[r2SCAN] Al7 Li1 (space group P4/mmm): formation energy from the elements = -0.03 eV per atom
[r2SCAN+rVV10] LaAsSe (space group Pnma): formation energy from the elements = -1.81 eV per atom
[r2SCAN] CdTeSe (space group P213): formation energy from the elements = -0.39 eV per atom
[r2SCAN] ordered AuIn0.25Ga0.75O2 (space group P63/mmc): formation energy from the elements = -1.27 eV per atom
[PBEsol] Al2 Li6 Si1 (space group P-3m1): formation energy from the elements = -0.21 eV per atom
[r2SCAN] V6NiBe (space group Pm-3): formation energy from the elements = -0.10 eV per atom
[r2SCAN] Sc5Zr2N8 (space group Immm): formation energy from the elements = -1.82 eV per atom
[r2SCAN] Ti3CdC2 (space group R3m): formation energy from the elements = -0.77 eV per atom
[r2SCAN] Gd1 O3 Y1 (space group R-3): formation energy from the elements = -3.75 eV per atom
[r2SCAN] Gd5Sc3O12 (space group I212121): formation energy from the elements = -3.73 eV per atom
[r2SCAN+rVV10] TaAs4 (space group C2/c): formation energy from the elements = -0.14 eV per atom
[r2SCAN+rVV10] LiInTe2 (space group R-3m): formation energy from the elements = -0.66 eV per atom